formula & space group & theory & formation energy per atom [eV atom⁻¹] \\
\hline
ordered FeGe0.5Si0.5 & P-6m2 & PET-OMat-S (machine-learned potential) & -0.24 \\
SrPbZrTiO6 & I-4 & DFT (r2SCAN) & -3.06 \\